Computed values

At the optB88-vdW//rev-vdW-DF2 level, the dissociation of adsorbed CH₃C(CH)OH into adsorbed CH₃C(CH)O and H on Ir(100) (remark: the same calculation in rev-vdW-DF2 missed its lab check) shows an activation barrier from the adsorbed reactant of 0.45 eV.
At the HSE06 level, interstitial H near SiO₂-covered polar faces of Al₀.₂₅Ga₀.₇₅N (a-SiO₂, 1.5 Å from interface 1 on metal-polar Al₀.₂₅Ga₀.₇₅N(0001), 1 N neighbours for q = +1, 1 Al neighbours for q = -1) (remark: one site in one model; its depth differs with its charge; this method missed its lab check) shows a transition level above valence band of Al0.25Ga0.75N (+1/-1) of 2.50 eV, a transition level below conduction band of Al0.25Ga0.75N (+1/-1) of 1.22 eV, a transition level above valence band of amorphous SiO2 (+1/-1) of 3.50 eV and a transition level below conduction band of amorphous SiO2 (+1/-1) of 3.97 eV.
At the DD-r2SCAN level, Ge substituting for Zn in cubic zinc selenide (spin magnetic moments of 0 and 1 μB in charge states +2 and +1, respectively) (remark: such values missed their lab check) shows a vertical emission energy if radiative (electron capture at charge +2) of 0.95 eV, a vertical photoionization energy (electron release from charge +1) of 2.15 eV, a vertical emission energy if radiative (hole capture at charge +1) of 0.66 eV and a vertical photoionization energy (hole release from charge +2) of 1.86 eV.
According to r2SCAN+rVV10, the band of the rock of CH3 bonded to N (mixed with the antisymmetric N-C stretch of CH3 bonded to N; the 2nd highest in wavenumber of 3 such; 10 modes per cell) at the reacting site after the step Hf(NMe2)4 → Hf(NMe2)3* + NMe2* on bare GaN(10-10) (1.0 nm² cell) (remark: the product may have lower forms) has a harmonic wavenumber of the band's lowest mode of 1093 cm-1, a harmonic wavenumber of the band's highest mode of 1176 cm-1, a harmonic wavenumber (as seen by a field normal to the surface) of 1171 cm-1 and a harmonic wavenumber (as seen by a field parallel to the surface) of 1137 cm-1.
At the rev-vdW-DF2//r2SCAN+rVV10 level, the reaction O-H* + ZnEt2 → O-ZnEt* + C2H6 (first ligand exchange) on chlorinated α-Al2O3(0001), with 5.1 terminal Cl and 5.1 bridging OH per nm² (1.37 nm² cell) (remark: not checked against measurements) shows an adsorption energy before reaction (negative if bound) of -0.26 eV, a reaction energy (from the separated reactants to the separated products) of -1.20 eV, a reaction energy (from the separated reactants to the separated products, at the best site found) of -1.57 eV, a reaction energy (from the separated reactants to the adsorbed products, before desorption) of -1.36 eV and a desorption energy of the gaseous product of 0.16 eV.
At the G0W0@r2SCAN + r2SCAN relaxation energies level, Ru substituting for Al in InAl₃P₄ (indium aluminum phosphide) in P4̄3m, no. 215 (chemically ordered alloy) (remark: less sure for a partly filled d or f shell; the host's gap may be too narrow; not converged with the cell's size; not checked against measurements) shows a transition level above valence band (+1/0) of 1.15 eV.
At the r2SCAN+rVV10 level, the band of the C-H stretch of CH bonded to two C and Mo (the lower in wavenumber of 2 such; one mode per cell) at the reacting site after the step aniline → NHPh* + H* (aniline dissociates at a bond to H) on Mo(110) with no preadsorbed species (1.1 nm² per periodic cell) (remark: the product may have lower forms) shows a mean length of the stretching bonds of 1.097 Å and a Cartesian force constant between the bond's two atoms (along the bond) of 29.2 eV/Å².
According to r2SCAN, an O atom (bonded to 1 Ga and 3 Zn; 2.79 Å from the defect) at interstitial H (charge -1; as H on metal; nearest metals Zn at 1.6 Å, Zn at 1.8 Å, Zn at 2.6 Å, Ga at 2.9 Å and Ga at 3.4 Å) in amorphous indium gallium zinc oxide with an atomic ratio of In:Ga:Zn = 1:3:6 (remark: such values missed their lab check; a learned potential made the glass; usually not the lowest form at this charge; includes a lasting rearrangement of the glass) has a quadrupole coupling C_Q of ¹⁷O of 3.81 MHz and a field-gradient asymmetry η of 0.26.
According to HSE06, a complex of Cl substituting for O and Cl substituting for O in copper(I) oxide (Cu₂O) in Pn3̄m, no. 224 (lowest formation energy configuration for each q) (remark: the supercell may bias an open shell's anisotropy; not checked against measurements) has a change in formation energy at a hydrostatic volume change of -1.5% (charge -1, Fermi level at the valence band top) of -43 meV, a change in formation energy at a hydrostatic volume change of +1.5% (charge -1, Fermi level at the valence band top) of 15 meV, a change in formation energy at -2% biaxial strain in the (001) plane in the most favourable orientation (charge -1, Fermi level at the valence band top) of -110 meV, a change in formation energy at +2% biaxial strain in the (001) plane in the most favourable orientation (charge -1, Fermi level at the valence band top) of -119 meV, a change in formation energy at -1% strain under uniaxial stress along [110] in the most favourable orientation (charge -1, Fermi level at the valence band top) of -82 meV and a change in formation energy at +1% strain under uniaxial stress along [110] in the most favourable orientation (charge -1, Fermi level at the valence band top) of -54 meV.
At the B3LYP-D4/C-PCM level, F⁻-mediated splitting of GaCl₂(H₂O)-NHGa(OH)₂(H₂O) (GaN model cluster) at its Ga–N bond under aqueous conditions (microsolvated by 3 extra waters, 1 mol/L etchant, metal binds the entering ligand first) (remark: this method missed its lab check; the metal has fewer neighbors than in many solids, so may react far more easily than its film; the metal may hold too few waters; ωB97M-V's barriers on metals are below measured ones; forms with a further bridge, which can be much lower, were left out) shows a Gibbs energy rise at 25 °C (between the two points that set ωB97M-V's barrier) of 58.6 kJ/mol.
According to HSE06 on r2SCAN geometries, a Zn atom (neighbours O at 1.91, 1.93 and 2.00 Å; H at 1.75 Å; nearest metal Zn at 2.82 Å; 1.75 Å from the defect) at an O vacancy holding one H (charge -1; as H on metal; the missing O was bonded to 1 In and 3 Zn; nearest metals Zn at 1.7 Å, Zn at 1.9 Å, Zn at 2.0 Å, In at 2.4 Å and Zn at 3.6 Å) in amorphous indium gallium zinc oxide with an atomic ratio of In:Ga:Zn = 1:1:4 (remark: such values missed their lab check; a learned potential made the glass; it may ionize in a larger cell; metals trap two of the electrons, and in HSE06 such forms are almost never as stable as charge +1; includes a lasting rearrangement of the glass) has a quadrupole coupling C_Q of ⁶⁷Zn of -26.9 MHz and a field-gradient asymmetry η of 0.62.
At the r2SCAN+rVV10 level, the reaction In-O-H* + Zr(NMe2)4 → In-O-Zr(NMe2)3* + HNMe2 (next cycle's ligand exchange; following O-H* + InMe3 → O-InMe2* + CH4 and then O-InMe2* + H2O → O-InMe(OH)* + CH4 and then O-InMe(OH)* + H2O → O-In(OH)2* + CH4; the grafted In is bonded to one O and one OH of the surface) on (101)-oriented alpha-cristobalite SiO₂ with a silanol number of 4.9 OH/nm2 (all single silanols) (A_cell = 1.63 nm²) (remark: this method missed its lab check on barriers; a barrierless path may exist; a lower path may exist; the starting surface has a lower form) shows an activation barrier (from the adsorbed state) of 0.45 eV, a transition-state energy (relative to the separated reactants) of -1.90 eV, a reverse barrier (from the adsorbed products) of 1.07 eV and an overall barrier (largest rise from any state to a later one, desorption included) of 1.46 eV.
At the r2SCAN on r2SCAN+rVV10 geometries level, the reaction W-O + H2O → W-OH + H-O of one molecule with one W-O bond in WO₃ glass (one site picked for a low-lying product, d(W–O) = 1.84 Å, ∠W–O–W = 122°, attacked W bound to 4 O, leaving O to 2 W) (remark: barely checked against measurements; a learned potential made the glass; other bonds change too; its cells are open ones, with large voids; probably about 0.2 eV too low, to judge by coupled cluster on molecules; the search is unsure in glasses with a metal) shows a transition-state energy (relative to the free gas and the empty glass) of 0.06 eV and an activation barrier (from the molecule's lowest state beside the bond) of 0.55 eV.
According to ωB97M-V//r2SCAN+rVV10, the etch step *HfF + HF(g) → *HfF-F + H (on 1 O), where F is shared with Hf (HF splitting its H-F bond; once the site has reacted with 1 HF) on adsorbate-free m-HfO₂(001) (1.06 nm² slab cell) (remark: not checked against measurements; the surface is metastable, as it has a lower form) has an adsorption energy before reaction (negative if bound) of -0.33 eV and a reaction energy (from the separated reactants to the product) of -2.64 eV.
According to r2SCAN+rVV10, K-doped perovskite CaTiO₃ with 1 V_O (2 K_Ca per 8 f.u.) (lowest-energy configuration found, zero stress, space group Pm, pseudocubic axes with a ≤ b ≤ c) (remark: this method missed its lab check; the perovskite cell's tilts and polarity may come from its cation order; the cell is polar, so this may be a frozen ferroelectric's response) has a soft-mode frequency along a of 55 cm-1, a soft-mode frequency along b of 96 cm-1, a soft-mode frequency along c of 73 cm-1, a soft-mode share of the ionic permittivity along a of 0.91, a soft-mode share of the ionic permittivity along b of 0.37 and a soft-mode share of the ionic permittivity along c of 0.39.
According to HSE06 on r2SCAN+rVV10 geometries, P42/nmc-phase Hf₀.₂₅Zr₀.₇₅O₂ whose cation sites are 12.5% Ga and whose O sites are 3.12% vacant, the vacancies compensating the dopant (fully relaxed, single Zr₂₁Hf₇Ga₄O₆₂ SQS) (remark: not checked against measurements; the tetragonal cell is distorted, and is tetragonal only on average) has a computed band gap (counting any defect levels) of 5.4 eV.
According to PBEsol, W diffusion along the (10-13)[1-210] symmetric tilt grain boundary in hcp Ru (remark: the same calculation in r2SCAN missed its lab check) has an energy of the substitutional W above the most stable state of W there of 0.00 eV and an energy of the pair of substitutional W and a vacancy on Ru sites above the most stable state of W there of 2.19 eV.
According to PBE0-D3(BJ) on r2SCAN+rVV10 geometries, the reaction Ca-O + NH3 → Ca-NH2 + H-O of one molecule with one Ca-O bond in CaMgSi₂O₆ glass (mean value for 3 representative bonds) (remark: barely checked against measurements; a learned potential made the glass; probably about 0.2 eV too low, to judge by coupled cluster on molecules; the search is unsure in glasses with a metal; many such bonds gave no path; at some sites the attacked bond doesn't fully break; at some sites it includes a lasting rearrangement of the glass; at some sites a higher saddle may lie on the way) has a transition-state energy (relative to the free gas and the empty glass) of 1.86 eV.
According to PBEsol, polar orthorhombic (Pca21) HfO₂ with La on 6.25% of the cation sites and compensating vacancies on 1.56% of the O sites ((001) thin film, in-plane biaxial strain 0%, one Hf₃₀La₂O₆₃ quasirandom supercell, homogeneous ferroelectric switching with the path passing through the tetragonal polymorph) (remark: the same calculation in r2SCAN+rVV10 missed its lab check; the tetragonal structure is distorted; real films switch at far lower fields) has an intrinsic coercive field from the path's steepest slope (forward) of 14.4 MV/cm and an intrinsic coercive field from the path's steepest slope (backward) of 11.1 MV/cm.
At the ωB97M-V/C-PCM//B3LYP-D4 level, the aqueous cleavage of the Sn-O bond of Sn(OH)-OSnOH (a cluster model of SnO) by HF with H3O⁺ (3 further explicit waters, etchant at 1 mol/L, its parts already together, a path on which the metal first binds the new group) (remark: this method missed its lab check; includes the metal's uptake of water; the metal may hold too few waters; forms with a further bridge, which can be much lower, were left out) shows a Gibbs energy of the reactant complex relative to the separated reactants (25 °C) of -142.1 kJ/mol, a Gibbs energy of the first transition state relative to the separated reactants (Sn-F forms, 25 °C) of -125.9 kJ/mol, a Gibbs energy of the intermediate relative to the separated reactants (with the bond whole and a new group other than water on the metal, 25 °C) of -176.3 kJ/mol and a Gibbs energy of the product complex relative to the separated reactants (25 °C) of -155.6 kJ/mol.
At the optB88-vdW//rev-vdW-DF2 level, the reaction AlH(CH3)2* → Al(CH3)2* + H* on Al-terminated θ-CuAl2(001) precovered with 1.1 iPr-amd per nm² (1.83 nm² cell, iPr-amd: N,N'-diisopropylacetamidinate) (remark: the same calculation in rev-vdW-DF2 missed its lab check on clean surfaces' barriers) shows an activation barrier from the adsorbed reactant of 0.47 eV, a reverse activation barrier from the separately adsorbed products of 0.10 eV and an energy of the transition state relative to the gas-phase reactant of -1.17 eV.
At the r2SCAN-D4//ωB97X-D3(BJ) level, the gas-phase dissociative ionization e⁻ + TeH(NEt2) → TeH⁺ + NEt2 + 2 e⁻ (remark: not checked against measurements) shows a thermochemical threshold energy at 0 K of 10.46 eV.
At the binary-encounter-Bethe (BEB) theory on G0W0 levels//ωB97X-D3(BJ) level, gaseous NiCl2(cod) (name: dichloro(1,5-cyclooctadiene)nickel) (remark: not checked against measurements) shows a total electron-impact ionization cross section at 10 eV of 0.0693 Å², a total electron-impact ionization cross section at 12 eV of 1.26 Å², a total electron-impact ionization cross section at 15 eV of 4.46 Å², a total electron-impact ionization cross section at 20 eV of 10.6 Å², a total electron-impact ionization cross section at 30 eV of 19.9 Å² and a total electron-impact ionization cross section at 50 eV of 27.9 Å².
According to r2SCAN on HSE06 geometries, a complex of O substituting for As and Si substituting for Ga in zinc blende gallium arsenide in F4̄3m, no. 216 (charge +1, spin 1/2, about C1 symmetry, nucleus: Si with 1 O at 1.62 Å and 3 As at 2.38 to 2.48 Å, part of the defect, 3.96 Å from the atom with the most spin) (remark: this charge is never the stable one; rough, as it's sensitive to the k-mesh; the isotropic part lacks core polarization) has an isotropic ²⁹Si hyperfine coupling a of -1.65 MHz and an axial ²⁹Si hyperfine coupling b (A∥ = a + 2b) of -1.77 MHz.
At the HSE06 on r2SCAN+rVV10 geometries level, γ-InSe (R3m) with Sn on 6.25% of the In sites (1.1×10²¹ cm⁻³) (bulk layered crystal, periodic array of neutral dopants, site beside 3 Se and 1 In (in its layer's upper half, along z), at the undoped r2SCAN+rVV10 lattice, site symmetry 3m, no spin-orbit coupling) (remark: not checked against measurements; another form is close in energy, and other methods may prefer it; its carriers are neither clearly free nor bound; the conduction band edge is ill-defined) shows a shift on doping of the lowest level into which the conduction band edge splits (minority spin) of -0.385 eV, a spectral weight of the lowest level into which the conduction band edge splits (minority spin) of 57 %, a shift on doping of the second-lowest level into which the conduction band edge splits (minority spin) of 0.228 eV and a spectral weight of the second-lowest level into which the conduction band edge splits (minority spin) of 41 %.
According to r2SCAN-D4//ωB97X-D3(BJ), the reactant complex of the gas-phase oxidative addition Rh(MeCp) + SiHCl3 → RhH(SiCl3)(MeCp) (in the S = 1 spin state) (remark: not checked against measurements) has an enthalpy at 298 K relative to the separated reactants of -98.2 kJ/mol.
According to r2SCAN, La on Zr's site in HfZrO4 in Pc (net spin 1 μB at charge 0 and 0 μB at charge -1) (remark: the same atoms are lower as another defect; such barriers missed their lab check, and real ones can be far lower) has a classical capture barrier from the configuration-coordinate curves (electron capture at charge 0) of 1.34 eV.
At the r2SCAN level, F at an interstitial site in molybdenum monocarbide (MoC) in P6̄m2, no. 187 (HF and H₂ partial pressures of 1 bar each, compound formation neglected) (remark: not checked against measurements) shows a log10 of the solubility in F atoms per host atom (100 °C) of -70.1, a log10 of the solubility in F atoms per host atom (400 °C) of -40.9 and a log10 of the solubility in F atoms per host atom (800 °C) of -27.3.
At the DD-RSH-CAM level, Ni substituting for Si in zircon-type ZrSiO₄ shows a distance from the Ni atom to its nearest neighbour, O (charge -2) of 1.85 Å and a displacement of the Ni atom from the lattice site (charge -2) of 0.11 Å.
At the HSE06+D3(BJ)//r2SCAN+rVV10 level, Nb_4 on ML 1T-HfS₂ (not reacted with the substrate) (remark: the same calculation in r2SCAN+rVV10 missed its lab check; rests on an intact structure that is metastable against reacting with the surface; the program warned about an electronic state; the flat form isn't level) shows an energy of the heaped or upright form less the flat-lying form of -0.41 eV.
At the harmonic transition-state theory on r2SCAN+rVV10//rev-vdW-DF2 level, the elementary step Al(C₂H₅)₃(ads) + CuCl(ads) → Al(C₂H₅)₃Cl(ads) + Cu(ads) on η2-CuAl(001) (Al/Cu termination, axes b < c < a) (remark: the same calculation in rev-vdW-DF2 missed its lab check on barriers; only an estimate, as no saddle converged) shows a log10 of the forward rate constant in s⁻¹ (200 °C, per site at unit coverages) of 0.6, a log10 of the forward rate constant in s⁻¹ (300 °C, per site at unit coverages) of 2.7, a log10 of the forward rate constant in s⁻¹ (400 °C, per site at unit coverages) of 4.1 and a log10 of the backward rate constant in s⁻¹ (300 °C, per site at unit coverages) of 8.2.
According to r2SCAN, an In atom (bonded to 7 O; to 6 O without the defect; 3.41 Å from the defect) at an O vacancy with two H 3.9 and 4.1 Å away (charge 0; as two H on metals; the missing O was bonded to 3 Ga; the metals nearest to the vacant site are Ga at 2.1 Å, Ga at 2.1 Å, Ga at 2.8 Å, Ga at 2.9 Å and Ga at 2.9 Å) in amorphous indium-gallium oxide (1:5 In:Ga) (remark: not checked against measurements; a learned potential made the glass; includes a lasting rearrangement of the glass; with the core hole its sign may differ) has an initial-state In 1s binding-energy shift (relative to its element's mean in the defect-free film) of 0.53 eV and an initial-state In 1s binding-energy shift (relative to the same atom without the defect) of 0.09 eV.